Within GGA-PBEsol, CaCu$_2$P$_2$ (space group P4/nmm, No. 129) is found to have a near-Fermi-level density of states (DOS, window half-width ≈ 0.2 eV) of 0.291 states/eV per atom.